First-principles data

formula  symmetry  method  remark  magnetic moment [μB per atom]
Ga$_2$BiAs  I$\bar{4}$2d  HSE06+D3  -  0.00
Mg3MnO4  C2/m  r2SCAN+U  -  0.00
Bi4SiTe7  P-3m1  r2SCAN+D4  -  0.00
ScIn  P4/mmm  r2SCAN+rVV10  -  0.00
CaFeO(AsO$_4$)  P$\bar{1}$  r2SCAN+U  -  0.00
VSiO$_3$  C2/c  r²SCAN  -  0.00
Dy$_6$Co$_2$Sn  Immm  r2SCAN+rVV10  4f moments left out  0.00
AgScO$_2$  P6$_3$/mmc  r2SCAN+rVV10  -  0.00